MoOI₄ on the Mo/Si-terminated (110) surface of tetragonal MoSi₂ by rev-vdW-DF2 → shortest Mo–Si bond length between adsorbate and surface 2.47 angstrom, shortest bond from adsorbate Mo to surface Mo 2.75 angstrom, shortest I–Mo bond length between adsorbate and surface 2.79 angstrom, shortest I–Si bond length between adsorbate and surface 2.94 angstrom, shortest O–Si bond length between adsorbate and surface 1.74 angstrom, shortest O–Mo bond length between adsorbate and surface 2.08 angstrom